Calculated properties

low-density a-InGaZnO4 model with ρ = 5.24 g·cm⁻³, O atom (neighbours Ga at 1.89 Å (which has 4 O), In at 2.25 Å (5 O), In at 2.29 Å (5 O), In at 2.36 Å (5 O); 2.66 Å from the defect) at an O vacancy (charge +2; the missing O was bonded to 1 In, 1 Ga and 1 Zn; nearest metals In at 2.2 Å, Zn at 2.7 Å, Ga at 2.8 Å, Zn at 3.0 Å and Zn at 3.2 Å) by LAK on r2SCAN geometries (remark: such values missed their lab check; a learned potential made the glass) -> C_Q (e²qQ/h) of ¹⁷O -4.24 MHz, quadrupolar asymmetry parameter ηQ 0.77